Relaxed structures from a DFT study of the etch step (*N)SiF3 + HF(g) → *NH + SiF4(g) (HF breaking the last Si-N back bond, with a neighbouring group of the surface as the proton's relay; once the site has reacted with 2 HF; the site also has a dative bond to *NH2) on β-Si3N4(10-10) with 4.5 NH2 and 4.5 NH per nm²

They can include metastable forms, forms that only their symmetry keeps from distorting, and reference structures, such as a clean host or a free molecule. Many lattices were held, and may come from another functional. Learned potentials proposed many of the starting structures, and made any amorphous part.

A slab (4 F, 31 H, 53 N and 36 Si atoms), relaxed in r2SCAN+rVV10 with the first 48 atoms held:
124
Lattice="11.5584 0 0 -1.5723 11.451 0 0 0 25" pbc="T T F"
H 10.957 0.417 6
H 8.768 2.325 6
H 6.58 4.234 6
H 4.391 6.142 6
H 2.203 8.051 6
H 0.014 9.96 6
H 4.838 0.961 7.159
H 2.649 2.869 7.159
H 0.461 4.778 7.159
H 9.831 6.686 7.159
H 7.642 8.595 7.159
H 5.454 10.504 7.159
Si 10.872 0.317 7.477
Si 8.683 2.225 7.477
Si 6.495 4.134 7.477
Si 4.306 6.042 7.477
Si 2.118 7.951 7.477
Si -0.071 9.859 7.477
N 5.232 0.477 7.955
N 9.247 0.663 7.975
N 3.044 2.386 7.955
N 7.058 2.571 7.975
N 0.855 4.294 7.955
N 4.87 4.48 7.975
N 10.225 6.203 7.955
N 2.681 6.388 7.975
N 8.037 8.111 7.955
N 0.493 8.297 7.975
N 5.848 10.02 7.955
N 9.863 10.205 7.975
N 0.355 1.511 8.179
N 9.725 3.42 8.179
N 7.536 5.328 8.179
N 5.348 7.237 8.179
N 3.159 9.145 8.179
N 0.971 11.054 8.179
Si 1.998 1.187 8.629
Si -0.191 3.095 8.629
Si 9.18 5.003 8.629
Si 6.991 6.912 8.629
Si 4.803 8.82 8.629
Si 2.614 10.729 8.629
Si 6.138 1.516 8.997
Si 3.95 3.425 8.997
Si 1.761 5.333 8.997
Si -0.427 7.242 8.997
Si 8.943 9.15 8.997
Si 6.754 11.059 8.997
N 7.257 0.602 9.938
N 5.071 2.516 9.93
N 2.871 4.409 9.943
N 0.69 6.326 9.943
N 10.052 8.23 9.933
N 7.864 10.145 9.939
N 2.108 1.232 10.376
N -0.062 3.183 10.359
N 9.305 5.088 10.363
N 7.116 7.005 10.367
N 4.928 8.907 10.355
N 2.7 10.792 10.374
Si 1.062 2.268 11.313
Si 10.43 4.171 11.316
Si 8.227 6.067 11.312
Si 6.017 7.971 11.319
Si 3.88 9.915 11.313
Si 3.276 0.382 11.364
Si 5.227 2.675 11.646
Si 10.189 8.348 11.648
Si 7.385 0.76 11.66
Si 3.015 4.55 11.668
Si 0.826 6.455 11.674
Si 7.972 10.286 11.655
N 9.016 0.405 12.149
N 6.861 2.346 12.111
N 4.654 4.234 12.125
N 2.462 6.131 12.131
H 0.912 8.742 12.12
N 9.63 9.941 12.07
N 0.221 7.992 12.17
N 4.217 1.473 12.273
N 1.968 3.337 12.306
N -0.232 5.254 12.306
N 9.126 7.165 12.311
N 4.815 10.986 12.257
N 0.124 1.253 12.374
N 9.544 3.151 12.404
N 7.354 5.053 12.403
N 5.154 6.929 12.386
N 3.125 8.879 12.448
N 6.994 9.018 12.353
N 0.8 11.013 12.633
Si -0.904 11.128 12.732
H 7.666 8.367 12.789
Si 10.068 1.573 12.867
Si 7.911 3.479 12.875
Si 5.718 5.374 12.872
Si 3.525 7.281 12.878
H 0.116 4.814 13.149
H 9.536 6.689 13.109
H 4.468 1.144 13.198
H 2.295 2.915 13.169
H 2.925 9.391 13.303
H 4.83 10.793 13.253
H 6.21 9.296 13.679
F 2.768 11.038 14.325
Si 1.122 10.956 14.377
F 5.729 9.398 14.543
N -0.82 10.819 14.493
N 10.095 1.287 14.575
N 7.834 3.177 14.565
N 5.633 5.117 14.574
N 3.37 7.081 14.58
H -1.138 9.892 14.756
H 4.72 5.374 14.945
H 2.419 7.115 14.931
H 0.203 0.045 15.025
H 9.168 1.251 14.989
H 6.92 3.386 14.959
H 10.622 1.989 15.088
H 8.539 3.638 15.128
H 6.325 5.643 15.098
H 3.935 7.733 15.118
F 1.187 9.529 15.135
F 2.583 0.891 15.197

A slab (4 F, 31 H, 53 N and 36 Si atoms), relaxed in r2SCAN+rVV10 with the first 48 atoms held:
124
Lattice="11.5584 0 0 -1.5723 11.451 0 0 0 25" pbc="T T F"
H 10.957 0.417 6
H 8.768 2.325 6
H 6.58 4.234 6
H 4.391 6.142 6
H 2.203 8.051 6
H 0.014 9.96 6
H 4.838 0.961 7.159
H 2.649 2.869 7.159
H 0.461 4.778 7.159
H 9.831 6.686 7.159
H 7.642 8.595 7.159
H 5.454 10.504 7.159
Si 10.872 0.317 7.477
Si 8.683 2.225 7.477
Si 6.495 4.134 7.477
Si 4.306 6.042 7.477
Si 2.118 7.951 7.477
Si -0.071 9.859 7.477
N 5.232 0.477 7.955
N 9.247 0.663 7.975
N 3.044 2.386 7.955
N 7.058 2.571 7.975
N 0.855 4.294 7.955
N 4.87 4.48 7.975
N 10.225 6.203 7.955
N 2.681 6.388 7.975
N 8.037 8.111 7.955
N 0.493 8.297 7.975
N 5.848 10.02 7.955
N 9.863 10.205 7.975
N 0.355 1.511 8.179
N 9.725 3.42 8.179
N 7.536 5.328 8.179
N 5.348 7.237 8.179
N 3.159 9.145 8.179
N 0.971 11.054 8.179
Si 1.998 1.187 8.629
Si -0.191 3.095 8.629
Si 9.18 5.003 8.629
Si 6.991 6.912 8.629
Si 4.803 8.82 8.629
Si 2.614 10.729 8.629
Si 6.138 1.516 8.997
Si 3.95 3.425 8.997
Si 1.761 5.333 8.997
Si -0.427 7.242 8.997
Si 8.943 9.15 8.997
Si 6.754 11.059 8.997
N 7.26 0.602 9.939
N 5.077 2.523 9.926
N 2.872 4.411 9.941
N 0.693 6.333 9.945
N 10.062 8.233 9.936
N 7.867 10.14 9.94
N 2.109 1.24 10.376
N -0.063 3.187 10.361
N 9.296 5.089 10.361
N 7.1 6.998 10.363
N 4.913 8.901 10.356
N 2.701 10.799 10.375
Si 1.074 2.287 11.318
Si 10.433 4.186 11.316
Si 8.232 6.089 11.319
Si 6.04 7.996 11.33
Si 3.895 9.934 11.314
Si 3.294 0.41 11.361
Si 5.248 2.705 11.635
Si 10.166 8.364 11.647
Si 7.404 0.781 11.658
Si 3.034 4.565 11.661
Si 0.842 6.448 11.664
Si 7.992 10.303 11.655
N 9.041 0.436 12.142
N 6.883 2.374 12.099
N 4.68 4.272 12.107
N 2.485 6.154 12.108
H 0.918 8.755 12.113
N 9.665 9.973 12.067
N 0.229 8.002 12.206
N 4.227 1.515 12.257
N 1.994 3.355 12.296
N -0.205 5.26 12.284
N 9.147 7.17 12.277
N 6.972 9.088 12.272
N 4.796 11.038 12.258
N 0.152 1.276 12.401
N 9.562 3.179 12.427
N 7.372 5.082 12.435
N 5.179 6.976 12.444
N 3.144 8.903 12.468
N 0.838 11.044 12.649
Si -0.872 11.148 12.75
Si 10.09 1.594 12.876
Si 7.926 3.501 12.881
Si 5.733 5.401 12.888
Si 3.531 7.298 12.88
H 4.428 1.231 13.207
H 2.255 2.976 13.199
H -0.082 4.982 13.248
H 9.234 6.958 13.262
H 6.884 8.993 13.274
H 2.847 9.407 13.296
H 4.677 10.958 13.259
H -0.185 7.816 13.747
F 2.812 11.186 14.337
Si 1.16 11.038 14.392
N -0.762 10.803 14.508
N 10.112 1.294 14.584
N 7.834 3.167 14.57
N 5.625 5.114 14.586
N 3.277 7.048 14.57
F -0.638 7.72 14.622
H -0.996 9.837 14.746
H 2.31 6.91 14.841
H 9.189 1.373 15.001
H 6.908 3.347 14.951
H 4.717 5.379 14.961
H 10.716 1.943 15.082
H 8.511 3.659 15.143
H 6.335 5.59 15.132
H -1.335 11.425 15.076
F 2.573 0.984 15.185
H 3.684 7.723 15.207
F 1.323 9.641 15.185

A slab (4 F, 31 H, 53 N and 36 Si atoms), relaxed in r2SCAN+rVV10 with the first 48 atoms held:
124
Lattice="11.5584 0 0 -1.5723 11.451 0 0 0 25" pbc="T T F"
H 10.957 0.417 6
H 8.768 2.325 6
H 6.58 4.234 6
H 4.391 6.142 6
H 2.203 8.051 6
H 0.014 9.96 6
H 4.838 0.961 7.159
H 2.649 2.869 7.159
H 0.461 4.778 7.159
H 9.831 6.686 7.159
H 7.642 8.595 7.159
H 5.454 10.504 7.159
Si 10.872 0.317 7.477
Si 8.683 2.225 7.477
Si 6.495 4.134 7.477
Si 4.306 6.042 7.477
Si 2.118 7.951 7.477
Si -0.071 9.859 7.477
N 5.232 0.477 7.955
N 9.247 0.663 7.975
N 3.044 2.386 7.955
N 7.058 2.571 7.975
N 0.855 4.294 7.955
N 4.87 4.48 7.975
N 10.225 6.203 7.955
N 2.681 6.388 7.975
N 8.037 8.111 7.955
N 0.493 8.297 7.975
N 5.848 10.02 7.955
N 9.863 10.205 7.975
N 0.355 1.511 8.179
N 9.725 3.42 8.179
N 7.536 5.328 8.179
N 5.348 7.237 8.179
N 3.159 9.145 8.179
N 0.971 11.054 8.179
Si 1.998 1.187 8.629
Si -0.191 3.095 8.629
Si 9.18 5.003 8.629
Si 6.991 6.912 8.629
Si 4.803 8.82 8.629
Si 2.614 10.729 8.629
Si 6.138 1.516 8.997
Si 3.95 3.425 8.997
Si 1.761 5.333 8.997
Si -0.427 7.242 8.997
Si 8.943 9.15 8.997
Si 6.754 11.059 8.997
N 7.26 0.605 9.942
N 5.072 2.516 9.929
N 2.872 4.408 9.94
N 0.69 6.323 9.941
N 10.051 8.229 9.938
N 7.864 10.145 9.944
N 2.126 1.254 10.38
N -0.055 3.199 10.358
N 9.29 5.087 10.357
N 7.1 6.993 10.362
N 4.919 8.897 10.353
N 2.706 10.796 10.378
Si 1.054 2.274 11.302
Si 10.424 4.186 11.31
Si 8.225 6.081 11.315
Si 6.031 7.979 11.327
Si 3.893 9.917 11.314
Si 3.286 0.384 11.363
Si 5.242 2.69 11.639
Si 7.399 0.769 11.664
Si 3.022 4.571 11.656
Si 0.821 6.46 11.67
Si 10.18 8.346 11.661
Si 7.979 10.286 11.664
N 6.864 2.356 12.11
N 4.659 4.249 12.107
N 2.466 6.135 12.111
H 0.908 8.751 12.116
N 9.642 9.948 12.083
N 9.024 0.416 12.174
N 0.224 7.997 12.172
N 0.123 1.255 12.343
N 4.199 1.507 12.288
N -0.198 5.235 12.277
N 9.138 7.155 12.296
N 6.953 9.072 12.281
N 4.776 11.034 12.259
N 9.54 3.164 12.388
N 2.018 3.302 12.361
N 7.355 5.064 12.416
N 5.165 6.949 12.425
N 3.15 8.881 12.461
N 0.813 11.031 12.64
Si -0.895 11.141 12.73
H 2.705 2.652 12.781
Si 10.08 1.597 12.874
Si 7.917 3.491 12.873
Si 5.721 5.382 12.879
Si 3.519 7.277 12.879
H 4.522 1.12 13.169
H 9.397 6.779 13.198
H 7.069 8.8 13.248
H 4.83 10.81 13.243
H -0.106 4.97 13.254
H 2.831 9.388 13.279
H 1.261 3.577 13.638
F 2.783 11.036 14.322
Si 1.127 10.987 14.39
F 0.723 3.713 14.49
N -0.808 10.88 14.499
N 10.181 1.38 14.587
N 7.854 3.173 14.563
N 5.623 5.088 14.575
N 3.275 7.019 14.562
H 2.339 6.749 14.835
H -1.134 9.966 14.796
H 0.222 0.137 15.003
H 10.784 2.103 14.983
H 6.943 3.368 14.968
H 4.712 5.335 14.955
H 9.281 1.436 15.052
H 8.567 3.63 15.12
H 6.328 5.569 15.123
F 1.182 9.557 15.143
F 2.633 0.907 15.226
H 3.627 7.704 15.218

A slab (31 H, 53 N and 35 Si atoms), relaxed in r2SCAN+rVV10 with the first 48 atoms held:
119
Lattice="11.5584 0 0 -1.5723 11.451 0 0 0 25" pbc="T T F"
H 10.957 0.417 6
H 8.768 2.325 6
H 6.58 4.234 6
H 4.391 6.142 6
H 2.203 8.051 6
H 0.014 9.96 6
H 4.838 0.961 7.159
H 2.649 2.869 7.159
H 0.461 4.778 7.159
H 9.831 6.686 7.159
H 7.642 8.595 7.159
H 5.454 10.504 7.159
Si 10.872 0.317 7.477
Si 8.683 2.225 7.477
Si 6.495 4.134 7.477
Si 4.306 6.042 7.477
Si 2.118 7.951 7.477
Si -0.071 9.859 7.477
N 5.232 0.477 7.955
N 9.247 0.663 7.975
N 3.044 2.386 7.955
N 7.058 2.571 7.975
N 0.855 4.294 7.955
N 4.87 4.48 7.975
N 10.225 6.203 7.955
N 2.681 6.388 7.975
N 8.037 8.111 7.955
N 0.493 8.297 7.975
N 5.848 10.02 7.955
N 9.863 10.205 7.975
N 0.355 1.511 8.179
N 9.725 3.42 8.179
N 7.536 5.328 8.179
N 5.348 7.237 8.179
N 3.159 9.145 8.179
N 0.971 11.054 8.179
Si 1.998 1.187 8.629
Si -0.191 3.095 8.629
Si 9.18 5.003 8.629
Si 6.991 6.912 8.629
Si 4.803 8.82 8.629
Si 2.614 10.729 8.629
Si 6.138 1.516 8.997
Si 3.95 3.425 8.997
Si 1.761 5.333 8.997
Si -0.427 7.242 8.997
Si 8.943 9.15 8.997
Si 6.754 11.059 8.997
N 7.255 0.606 9.938
N 5.065 2.513 9.937
N 2.872 4.411 9.941
N 0.69 6.324 9.941
N 10.05 8.231 9.942
N 7.865 10.143 9.941
N 2.113 1.255 10.362
N -0.071 3.163 10.366
N 9.299 5.08 10.365
N 7.105 6.987 10.365
N 4.934 8.903 10.359
N 2.745 10.818 10.362
Si 3.268 0.385 11.31
Si 1.042 2.239 11.328
Si 10.419 4.157 11.317
Si 8.226 6.07 11.317
Si 6.039 7.978 11.327
Si 3.897 9.924 11.305
Si 7.39 0.756 11.659
Si 5.211 2.66 11.656
Si 3.001 4.534 11.663
Si 0.806 6.443 11.671
Si 10.161 8.355 11.673
Si 7.998 10.28 11.663
H 0.845 8.759 12.016
N 9.014 0.406 12.135
N 6.843 2.334 12.118
N 4.638 4.221 12.136
N 2.446 6.108 12.131
N 9.643 9.952 12.114
N 0.207 7.978 12.177
N 4.198 1.441 12.298
N 1.966 3.317 12.306
N -0.233 5.232 12.312
N 9.121 7.149 12.316
N 6.953 9.067 12.305
N 4.78 11.008 12.309
N 0.142 1.224 12.413
N 9.535 3.134 12.404
N 7.344 5.042 12.401
N 5.152 6.936 12.405
N 3.137 8.863 12.421
N 0.794 10.909 12.461
Si 10.078 1.552 12.871
Si 7.906 3.468 12.866
Si 5.711 5.367 12.863
Si 3.508 7.262 12.853
Si -0.864 11.104 12.884
H 4.611 0.985 13.103
H 2.339 2.863 13.133
H 0.167 4.749 13.11
H 9.521 6.68 13.121
H 7.324 8.618 13.135
H 2.526 9.31 13.091
H 5.215 10.501 13.072
H 1.28 10.91 13.355
N 10.042 1.25 14.571
N 7.826 3.181 14.568
N 5.625 5.117 14.575
N 3.269 7.042 14.552
N -0.798 10.901 14.6
H 2.334 6.798 14.848
H 4.718 5.392 14.945
H -0.436 9.996 14.884
H 9.14 1.449 14.991
H 6.916 3.427 14.952
H 10.765 1.726 15.099
H 8.539 3.661 15.106
H 6.333 5.632 15.091
H 9.872 11.063 15.061
H 3.682 7.699 15.201
